gas-phase protolysis Ru(Me-amd)2(CO)2 + CH3CH(CH3)OH → Ru(CH3CH(CH3)O)(Me-amd)(CO)2 + HMe-amd, HMe-amd: N,N'-dimethylacetamidine, Me-amd: N,N'-dimethylacetamidinate / ωB97X-V / d(Ru–O) of the new bond in the first product: 1.93 Å / Mayer bond order of the new Ru-O bond in the first product: 0.78 / Hirshfeld charge q(Ru) in the first product: 0.47 e
reaction Mo((CH3)3CN)2(N(CH3)2)2* → Mo(CH3C(CH2)(CH3)N)((CH3)3CN)(N(CH3)2)2* + H* on Si-terminated tetragonal MoSi2(112) precovered with 3.6 I per nm², cell cross-section 1.65 nm^2 / optB88-vdW//rev-vdW-DF2 (remark: the same calculation in rev-vdW-DF2 missed its lab check on clean surfaces' barriers; the barrier may be too high, as the path starts above the reactants' lowest state; any barrier to entering the layer is left out) / transition-state level on the energy profile, with the gas-phase reactant as zero: -0.72 eV
wurtzite gallium nitride, substitutional O impurity at the N site neighboring a Ga monovacancy, spin magnetic moments of 1 and 0 μB in charge states -1 and -2, respectively / HSE (remark: from an extrapolated curve; such barriers missed their lab check, and real ones can be far lower) / classical thermal barrier for hole capture from the 1D configuration-coordinate model, starting charge state -2: 1.18 eV
reaction [Fe(C2H3O2)(H2O)5]⁺ + C2H3O2⁻ ⇌ [Fe(C2H3O2)2(H2O)4] + H2O in water, ligand, in any protonation state: acetate / PBE0-D3(BJ)/SMD//B3LYP-D4 with 12 explicit outer waters (remark: the same calculation in ωB97M-V/SMD missed its lab check; the method's mean absolute error on like measurements is 3.3 log units) / binding constant expressed as log10 K at 25 °C: 0.2
bare Cu(100) surface, band of the symmetric Si-C stretch of CH3 bonded to Si (one mode per cell) at the reacting site after the step SiMe3(NMe2) → SiMe3* + NMe2*, supercell cross-section 1.0 nm² / r2SCAN+rVV10 (remark: not checked against measurements; the product may have lower forms) / IR band intensity per simulation cell (electric field along the surface normal): 6.3 km/mol
the reaction AlCl3* → AlCl2* + Cl* on Al-terminated θ-CuAl2(001) precovered with 2.2 acac per nm², 1.83 nm² cell, acac: acetylacetonate / RPBE//rev-vdW-DF2 (remark: the saddle has no imaginary mode on a rigid slab; the surface itself rearranges; counts from the reactant's rearranged layer; the top may be too high, as its layer is in a higher form than the reactant's) / transition-state level on the energy profile, with the gas-phase reactant as zero: 0.04 eV
SiCl4* on Si-terminated PtSi(011) (b < a < c) at a preadsorbed Pt coverage of 10.1 nm⁻², cell cross-section 1.58 nm^2 / optB88-vdW//rev-vdW-DF2 (remark: the same calculation in rev-vdW-DF2 missed its lab check on clean surfaces; it binds differently on the clean surface) / ΔE_ads relative to the clean surface (positive = weaker adsorption): -0.23 eV
a-In–Ga–Zn–O with cation ratio In:Ga:Zn = 2:3:1, O atom (bonded to 2 Ga and 1 Zn; 3.59 Å from the defect) at interstitial H (charge -1; as a hydroxyl; nearest metals In at 2.3 Å, Ga at 2.5 Å, Ga at 2.6 Å, Ga at 2.7 Å and Zn at 3.0 Å) / LAK on r2SCAN geometries (remark: such values missed their lab check; a learned potential made the glass; metals trap two of the electrons, and in HSE06 such forms are almost never as stable as charge +1; includes a lasting rearrangement of the glass) / ¹⁷O C_Q: 6.47 MHz
amorphous Si2N2O surface with 1.7 NH2/nm², 3.4 OH/nm² and 3.4 NH/nm², etch step (*N)(*O)2SiF + HF(g) → (*O)2SiF2 + *NH (HF breaking the Si-N back bond), reactive Si (initial bond lengths to F, O, O, N of 1.59, 1.62, 1.62, 1.70 Å), scission of the 1.70 Å bond, 1.18 nm² supercell / r2SCAN+rVV10 (remark: its edge-sharing tetrahedra may be unusually reactive; one patch of a glass that a learned potential made; one site of one small amorphous model; the surface is metastable, as it has a lower form) / ΔE_ZPE for forming the product from the separated reactants: 0.14 eV
amorphous SiO2 with 4.1 F per nm², etch step (*O)2SiF2 + HCl(g) → (*O)SiClF2 + *OH (HCl breaking the Si-O back bond; once the site has reacted with 1 HF), at the Si that starts bonded to F at 1.56, F at 1.57, O at 1.60 and O at 1.60 Å, whose 1.60 Å bond breaks, 1.45 nm² cell / r2SCAN+rVV10 (remark: one patch of a glass that a learned potential made; one site of one small amorphous model; the surface is metastable, as it has a lower form) / Si-Cl distance at the transition state (a bond that the reaction forms): 2.43 Å / O-H distance at the transition state (a bond that the reaction forms): 1.08 Å / chlorine–hydrogen separation in the transition state for the bond that breaks: 1.73 Å / silicon–oxygen separation in the transition state for the bond that breaks: 1.77 Å / TS imaginary frequency (lower bound): 207 1/cm
Nb/Au(111) (single adatom, B step, triangular microfacet) / GGA-PBEsol (remark: the same calculation in r2SCAN+rVV10 missed its lab check on barriers) / upper-terrace diffusion barrier (hopping): 0.147 eV
wurtzite AlN co-doped with Be (4.17% of cation sites) and Zr (4.17% of cation sites), fully relaxed, one Al44Be2Zr2N48 SQS, uniform switching through the layered hexagonal (P6_3/mmc) structure / LDA (remark: not checked against measurements) / polarisation switching barrier: 168.4 meV per formula unit / reaction energy of polarization switching, E_final − E_initial, without dopant rearrangement: -0.8 meV per formula unit / Psp (half the switching charge along c): 133.0 μC/cm²
gaseous Ta(NEt)Cl3, name: trichloro(ethylimido)tantalum / binary-encounter-Bethe (BEB) theory on G0W0 levels//ωB97X-D3(BJ) (remark: not checked against measurements) / maximum total ionisation cross section by electron impact: 22.4 Å² / electron ionization (EI) cross-section peak energy: 71 eV
planar-constrained hexagonal h-AlN doped with Zr on 6.25% of cation sites and charge-balanced by 2.08% cation vacancies, in-plane lattice fixed to that of wurtzite (0001) at -3% biaxial strain, one Al44Zr3N48 special quasirandom structure / LDA (remark: not checked against measurements) / energy difference from the wurtzite film, E − E_film(wurtzite): 524.6 meV per formula unit
F⁻-mediated splitting of Hf(OH)3-OHf(OH)3 (HfO2 model cluster) at its Hf–O bond under aqueous conditions, with 2 extra explicit water molecules and 1 M etchant, route where the new group first attaches to the metal / ωB97M-V/SMD//B3LYP-D4 (remark: this method missed its lab check; the metal has fewer neighbors than in many solids, so may react far more easily than its film; the metal may hold too few waters; ωB97M-V's barriers on metals are below measured ones; forms with a further bridge, which can be much lower, were left out) / contribution of the gas-phase electronic energy to Δ‡G at T = 25 °C: 47.2 kJ mol⁻¹ / contribution of implicit solvation to the free energy of activation at 25 °C: 7.1 kJ mol⁻¹ / zero-point vibrational energy (ZPVE) contribution to the Gibbs energy of activation at 25 °C: -0.7 kJ mol⁻¹ / ΔH‡_thermal (25 °C, excl. ZPE): -3.1 kJ mol⁻¹ / activation entropy term −TΔS‡ at 25 °C: 5.7 kJ mol⁻¹
amorphous Ru35Mo65, melt-quenched / LDA on PBEsol geometries (remark: not fully relaxed; a learned potential made the glass) / electronic DOS N(εF) per atom: 0.92 states/(eV atom)
HfO2 (hafnium oxide) (Pca21), substitutional W impurity at the Hf site, charge -3, spin 1/2, about C1 symmetry, nucleus: Hf with 8 O at 2.03 to 2.86 Å, 3.7 Å from the atom with the most spin / DD-PBE0 on HSE06 geometries (remark: hardly checked against measurements for such a metal; the electron may be partly the host's own; the isotropic part lacks core polarization) / ¹⁷⁷Hf isotropic hyperfine parameter a_iso: 17.1 MHz / dipolar ¹⁷⁷Hf hyperfine coupling constant T (A∥ = a_iso + 2T): 0.72 MHz
cubic indium phosphide (F-43m), H interstitial defect, charge 0, spin 1/2, about C3v symmetry, nucleus: P with 4 In at 2.55 to 2.56 Å, 6.49 Å from the atom with the most spin, mean of 3 alike / PBEsol on HSE06 geometries (remark: this charge is never the stable one; the isotropic part lacks core polarization; in a test radical the isotropic part was over 25% off the all-electron value) / isotropic component of the phosphorus-31 hyperfine tensor: 53.9 MHz / b(³¹P) (A∥ = a + 2b): 5.41 MHz
amorphous gallium-zinc oxide (1:2 Ga:Zn), mean spectrum of 8 random O atoms, pristine, quenched model 2, 1 eV broadening, energies calibrated against the measured ZnO peak / LAK with a full core hole on r2SCAN geometries (remark: not checked against measurements; a learned potential made the glass) / oxygen K-shell absorption cross-section σ at the spectrum's only peak: 1.09 Mb
interstitial-type H defect near the boundary of non-crystalline La2O3 on non-crystalline SiO2, interface 2, depth 3.0 Å into a-La2O3, CN(La) = 1 and CN(O) = 1 for charge +1, CN(La) = 3 for charge -1 / TASK (remark: one site in one model; its depth differs with its charge; the same calculation in HSE06 missed its lab check) / ε(+1/-1) − E_VBM, a-La2O3: 2.58 eV
zinc-blende aluminum arsenide, Au interstitial defect, lowest-energy state along the hop path / r²SCAN (remark: a rival form or path lies close; not checked against measurements) / trace of the relaxation volume tensor for q = +1, EF at the VBM: 19.0 Å^3 / relaxation volume for q = +1, EF at the CBM: 15.8 Å^3
Fe (iron) (Im-3m), (100) cleavage through a layer of substitutional Sb on Fe sites, 3.22 Sb atoms/nm² (1 per 4 primitive surface cells), charge-neutral supercell, cleaved between atomic layers 1.39 Å apart / r2SCAN+rVV10 on rescaled PBEsol geometries (remark: not checked against measurements) / rigid-block cohesive strength estimated at the separation of maximum traction in PBEsol: 28.2 GPa
cubic diamond (Fd-3m) with 1.56% substitution of C by As (dopant density 2.8×10²¹ cm⁻³), non-SOC calculation, ordered array of neutral impurities, host at its undoped r2SCAN lattice constants / LAK on r2SCAN geometries (remark: not checked against measurements) / penetration of the Fermi level into the conduction band of the impurity-free host with as many electrons in a uniform positive background: 0.411 eV
amorphous In-Ga-Zn oxide (In:Ga:Zn = 2:1:3), O atom (neighbours Zn at 1.81 Å (which has 3 O), Zn at 1.85 Å (4 O), Zn at 1.94 Å (4 O)), defect-free, quenched sample 5, 1 eV broadening, energy scale calibrated to ZnO's measured peak / r2SCAN with half a core hole (remark: such values missed their lab check; a learned potential made the glass) / E_onset (O K-edge, σ = 0.25 Mb): 531.82 eV / absorption-weighted mean photon energy ⟨E⟩ at the O K edge from 528 to 548 eV: 539.16 eV / O K-edge NEXAFS peak position (1st of 3): 533.3 eV / energy position of oxygen K-edge XANES peak 2 of 3: 536.4 eV / O K-edge XANES peak position (peak 3 of 3): 546.9 eV